DFT results

| formula | symmetry | method | conduction-band effective mass [m₀] |
|---|---|---|---|
| BiCdO2Cl | P21/m | r2SCAN+rVV10 | 0.70 |
| TlSbF8 | Cmmm | r²SCAN | 0.78 |